First-principles data

Formula & Space group & System & Theory & Mean distance to the nearest neighbour [Å] & Distance between the film's outermost nuclei [Å] & Shortest distance between two atoms [Å] \\
\hline
Hg3Li & P63/mmc & (0001) surface, 9.6 Å film & PBE & 3.063 & 7.797 & 2.906 \\